DFT results

r2SCAN+rVV10 on rescaled rev-vdW-DF2 geometries gives substitutional N on one Al site 5.4 Å below the Al-terminated Al3Ti(110) surface (structural relaxation displaces nitrogen from the site) (remark: the same calculation in rev-vdW-DF2 missed its lab check on pure metals) a formation energy of substitutional N at the Al site relative to NH3(g) − 3/2 H2(g) and Al(s) of 1.59 eV.

LAK with a full core hole on r2SCAN geometries gives an O atom (neighbours In at 2.09 Å (which has 5 O), In at 2.21 Å (6 O), In at 2.22 Å (6 O), In at 2.45 Å (6 O)) in InGaZnO4 in a low-density amorphous state at 5.53 g/cm³ (undefected host, quenched structure no. 2, broadening width 1 eV, energies corrected to reproduce the experimental peak in ZnO) (remark: such values missed their lab check; a learned potential made the glass) an O K-edge onset energy (σ = 0.25 Mb) of 530.96 eV, a center of gravity of the O K-edge absorption from 528 to 548 eV of 538.14 eV, an O K-edge NEXAFS peak position (1st of 3) of 533.0 eV, an O K-edge absorption peak energy (2nd of 3 peaks) of 538.3 eV and a position of the 3rd of 3 oxygen K-edge X-ray absorption peaks of 545.8 eV.

HSE06 on r2SCAN geometries gives a Ga atom (bonded to 5 O; 3.22 Å from the defect) at an O vacancy (charge +2; the missing O was bonded to 3 Ga; nearest metals Ga at 2.6 Å, Ga at 2.8 Å, Ga at 2.8 Å, Ga at 3.0 Å and Ga at 3.2 Å) in amorphous Ga2O3 (a-Ga2O3) (remark: such values missed their lab check; a learned potential made the glass) a C_Q(⁷¹Ga) of -8.0 MHz.

r2SCAN+rVV10 predicts that the band of the Mo-Cl stretch of Cl bonded to Mo (mixed with the skeletal bend at Mo bonded to Cl and three O; one mode per cell) at the reacting site after the step O-H* + MoO2Cl2 → O-MoO2Cl* + HCl on hydroxylated bixbyite-phase In2O3(111) with 3.4 × 10¹⁴ bridging OH per cm² (1.8 nm² surface cell) (remark: such values missed their lab check in r2SCAN+rVV10; the product may have lower forms) has a harmonic normal-mode frequency of 452 1/cm and a vibrational wavenumber in the harmonic approximation with hydrogen exchanged for deuterium of 452 1/cm.

r2SCAN-D4//ωB97X-D3(BJ) gives the gas-phase dissociative ionization e⁻ + MoCl(NMe2) → MoCl + NMe2⁺ + 2 e⁻ (remark: not checked against measurements; a ground state's spin is unsure; the ion is taken intact, though it has a lower isomer) a minimum energy thermochemically required for the reaction at 0 K of 11.51 eV.

ωB97M-V//r2SCAN+rVV10 predicts that Mo(CO)6 adsorbed on amorphous SiO2 with 4.1 F per nm² (coverage 0.69 per nm², intact) (remark: not checked against measurements; one small patch, and a learned potential made the glass; the surface is metastable, as it has a lower form) has a binding energy to the surface (negative if bound) of -0.68 eV.

r2SCAN gives an In atom (bonded to 4 O; 3.40 Å from the defect) at an O vacancy holding two H (charge 0; as two H on metals; the missing O was bonded to 4 In and 1 Zn; nearest metals Zn at 1.7 Å, In at 2.4 Å, In at 2.6 Å, In at 2.7 Å and In at 2.7 Å) in amorphous In-Zn mixed oxide with a molar In-to-Zn ratio of 5:1 (remark: not checked against measurements; a learned potential made the glass; with the core hole its sign may differ) an initial-state In 1s core-level shift (CLS) from the mean In binding energy in the defect-free film of 0.25 eV and an initial-state ΔBE(In 1s) vs. the same atom without the defect of 0.09 eV.

ωB97M-V/SMD//B3LYP-D4 with 12 explicit outer waters gives the binding of the C2H3O2⁻ anion to [Ru(H2O)6]²⁺ yielding [Ru(C2H3O2)(H2O)5]⁺ + H2O in water (ligand, in any protonation state: acetate) (remark: this method missed its lab check; the method's mean absolute error on like measurements is 1.8 log units; a structure keeps a stray imaginary mode) a common logarithm of the equilibrium binding constant at 25 °C of 2.8 and a standard Gibbs free energy of reaction at 25 °C of -16.0 kJ mol⁻¹.

r2SCAN-D4//ωB97X-D3(BJ) predicts that gaseous BH(CO) (name: carbonylhydridoboron) (remark: the singlet is spin-contaminated, so the true gap is probably about twice this) has a triplet-to-singlet electronic energy change of 0.20 eV.

r2SCAN gives rhodium diffusing by the vacancy mechanism in ScAl3 (space group Pm-3m, cubic) (substituting for Al, as a complex with a vacant Al site) a net atomic charge of Rh from Bader analysis, lowest-energy state of -2.35 e, a Rh magnetic moment in the lowest-energy configuration of 0.0 μ_B, a ground-state relaxation volume of -3.8 Å3, a shortest Rh–Al interatomic distance in the most stable configuration of 2.74 Å and a shortest Rh–Sc interatomic distance in the most stable configuration of 2.94 Å.

HSE06 ΔSCF on r2SCAN+rVV10 geometries predicts that a surface Al atom (bonded to 3 N, and to S of the adsorbate; 0.1 Å above the adsorbate-free surface's top heavy atom) beside reacted H2S (split into SH (on Al) and H (on N)) on bare AlN(10-10) surface (coverage 1.08 × 10¹⁴ cm⁻²) (remark: its lab check passed, but had no case like this; other products may be lower) has a ΔEB(Al 2p3/2) relative to the substrate line of 0.55 eV.

HSE06 gives arsenic replacing boron (As_B) in c-BP (q = +1, 1 unpaired spin) (remark: from a small supercell, whose images affect the defect strongly) an on-site spring constant k_min of arsenic in the most compliant direction of 20.7 eV/Å², an intermediate principal value of the onsite force-constant tensor Φii of the arsenic atom of 20.7 eV/Å² and an on-site force constant of As along the stiffest direction of 21.3 eV/Å².

ωB97M-V//ωB97X-D3(BJ) gives electron-attachment-induced N2 loss from gas-phase Co(CO)(NO)(N2) giving Co(CO)(NO)⁻ (remark: not checked against measurements; spin-contaminated) a minimum energy thermochemically required for the reaction at 0 K of -1.00 eV.

r2SCAN gives a-SiO2/a-InGaZnO4 interface with a nearby oxygen vacancy (1.3 Å into the amorphous SiO2 from interface 2, total charge +1, reaction: among the atoms of Si-H-Si, a step that breaks In-O, Zn-O, Zn-O, O-Si and Si-H and forms In-O, Zn-O, Si-Si and O-H) (remark: one path at one site in one model; the products have a lower arrangement; not checked against measurements) a reaction energy of 2.85 eV.

r2SCAN-D4//ωB97X-D3(BJ) gives the gas-phase electron-impact dissociative ionization SbI + e⁻ → Sb⁺ + I + 2e⁻ (remark: not checked against measurements; an atom's spin-orbit lowering may be too small) a minimum energy thermochemically required for the reaction at 0 K of 11.06 eV.

r2SCAN+rVV10 predicts that polar orthorhombic (Pca21) ZrO2 with Mg on 3.12% of the cation sites and compensating vacancies on 1.56% of the O sites ((001) film at +3% biaxial strain, one quasi-random Zr31MgO63 cell, uniform polarization reversal with the polar and spacer layers swapping roles) has a volume per cation at the transition state of 35.45 Å3 and a theoretical energy band gap (at the transition state) of 4.0 eV.

ωB97M-V/SMD//B3LYP-D4 with no outer waters gives the aqueous species NiF2(H2O)4⁺ (octahedral, one unpaired electron) a HOMO energy of -11.720 eV, a LUMO energy (may be a diffuse state) of -2.861 eV, an implicit-solvent free energy of solvation of -343.0 kJ mol⁻¹ and a total dipole moment (COM origin) of 4.23 D.

B2GP-PLYP-D3(BJ)//ωB97X-D3(BJ) predicts that electron-attachment-induced NH2 loss from gas-phase VO(NH2)3 giving VO(NH2)2⁻ (remark: not checked against measurements) has a minimum energy thermochemically required for the reaction at 0 K of 2.91 eV.

r2SCAN-D4//ωB97X-D3(BJ) predicts that the gas-phase dissociation MgMe(NH2) → Mg(NH2) + CH3 (remark: not checked against measurements) has a bond dissociation energy at 0 K of 2.46 eV.

ωB97M-V//ωB97X-D3(BJ) gives the dissociation of SnOBr⁻ into SnO⁻ and Br in the gas phase (remark: not checked against measurements) a D(0 K) of 3.97 eV.

HSE06 on r2SCAN geometries gives Ga on P's site at the perfect screw dislocation in InP (space group F-43m, cubic) (Burgers vector 1/2⟨110⟩, line along ⟨110⟩, core structure: glide set, reconstructed with a double period, one defect per 16.7 Å of line) (remark: not checked against measurements) a lowest-formation-energy charge state in the dislocation core, EF at midgap of 0.00 e, an equilibrium charge state q in the bulk for EF = E_VBM + Eg/2 of 0.00 e, a (0/-1) transition level above the bulk valence band maximum for the defect at the dislocation core of 1.16 eV, a bulk defect level (+1/0) above Ev of 0.52 eV, a bulk defect level (0/-1) above Ev of 0.77 eV and a bulk defect level (-1/-2) above Ev of 1.09 eV.

ωB97M-V//ωB97X-D3(BJ) predicts that gaseous CFCl3 (name: trichlorofluoromethane) has an energy change of the cation on relaxation from the neutral geometry (cation consists of weakly bound fragments) of -0.46 eV.

LAK on r2SCAN geometries predicts that an In atom (bonded to 6 O; 3.97 Å from the defect) at an O vacancy holding two H (charge +2; as one H on metal and a hydroxyl; the missing O was bonded to 1 In and 3 Zn; nearest metals Zn at 2.0 Å, Zn at 2.3 Å, Zn at 2.4 Å, In at 2.4 Å and Zn at 3.2 Å) in amorphous In-Zn oxide (In:Zn = 1:3) (remark: such values missed their lab check, which had only other elements; a learned potential made the glass) has a ¹¹⁵In quadrupole coupling C_Q (eQV_zz/h) of -98 MHz.

r2SCAN+rVV10 gives regular Hf–O bond near the interface between amorphous InGa3Zn2O8 and amorphous HfO2 on top of it (3.0 Å into the amorphous HfO2 from interface 1, total charge 0, reaction: Hf-O + H2O → Hf-OH + H-O) (remark: one path at one site in one model; may include a change elsewhere in the stack; the reactants have a lower arrangement; not checked against measurements) an initial-state energy relative to the isolated neutral site and gas-phase H2O of -0.19 eV.

ωB97M-V//PBE0-D3(BJ) gives the gas-phase reaction WO2Cl2 + SiH4 → WO2HCl + SiH3Cl (remark: not checked against measurements) an enthalpy of activation at 298 K (one step, relative to separated reactants) of 104.1 kJ mol⁻¹, a one-step Gibbs free energy barrier at 298 K and 1 bar relative to the separated reactants of 145 kJ mol⁻¹, a one-step Gibbs free energy barrier at 500 K and 1 bar relative to the separated reactants of 174 kJ mol⁻¹ and a one-step Gibbs free energy barrier at 700 K and 1 bar relative to the separated reactants of 203 kJ mol⁻¹.

LAK on r2SCAN geometries gives an In atom (neighbours O at 2.07, 2.16, 2.18, 2.23 and 2.27 Å; nearest metal In at 3.19 Å; 2.17 Å from the defect) at an O vacancy (charge +1; the missing O was bonded to 4 In; nearest metals In at 2.2 Å, In at 2.2 Å, In at 2.3 Å, In at 2.7 Å and In at 3.8 Å) in amorphous In-Ga-Zn-O (In:Ga:Zn = 4:1:1) (remark: a learned potential made the glass; it may ionize in a larger cell; this form is never the stable one in HSE06) an atomic s spin population ρs in the PAW sphere of 0.024 electrons, an atomic p spin population (PAW sphere) of 0.015 electrons and a d component of the site-projected spin magnetisation (PAW sphere) of 0.004 electrons.

rev-vdW-DF2 predicts that the band of the Hf-O stretch of OH bonded to Hf (mixed with the torsion of OH bonded to Hf; 2 modes per cell) at the reacting site before the step O-H* + HfI4 → O-HfI3* + HI on hydroxylated monoclinic HfO2(-111) with terminal and bridging OH densities of 2.3 and 2.3 nm⁻² respectively (1.3 nm² surface cell) has an average length of the stretching bonds of 2.050 Å.

rev-vdW-DF2//r2SCAN+rVV10 predicts that initially bare TiN(100), after replacing 11.2 N per nm² by 2 O each (0.71 nm² supercell) (remark: a rebuilt layer, which a real surface needn't reach) has an electronic work function of 3.98 eV and a ΔΦ relative to the unmodified surface of 0.80 eV.

rev-vdW-DF2 predicts that SiCl4* on TiSi2(131) (C54 phase, Si/Ti termination, cell with a < b < c) (remark: this method missed its lab check on binding energies) has a Gibbs free energy change on adsorption (harmonic) at 200 °C and 10 Pa of 0.39 eV, a Gibbs free energy change on adsorption (harmonic) at 300 °C and 10 Pa of 0.62 eV and a Gibbs free energy change on adsorption (harmonic) at 400 °C and 10 Pa of 0.85 eV.

rev-vdW-DF2 predicts that COOH(ads) → CO(ads) + OH(ads) on Ru(10-11) has a stretched C-O bond length in the TS geometry (bond breaking) of 1.68 Å, a magnitude of the TS imaginary frequency with the slab atoms held fixed of 286 1/cm, a transition-state net Bader charge of the adsorbate of -0.50 e and an E_ZPE(TS) − E_ZPE(IS) of -0.05 eV.

rev-vdW-DF2 predicts that Ge substituting for one Ir atom in the first layer of the Ir(111) surface (remark: this method missed its lab check on pure metals) has an E_sub (Ge replacing Ir, solid Ge and Ir as references) of -0.84 eV and an energy change on moving the impurity to this site from an equivalent site 4.4 Å below the surface of -1.47 eV.

HSE06 (partly with r2SCAN force constants) + T-matrix gives an interstitial zinc atom (Zn_i) in GaP (in the q = +2 charge state) (remark: not checked against measurements; the defect's scattering is probably a little low; a weak resonance can come from the cell's size) a frequency of resonant phonon scattering of 2.3 THz.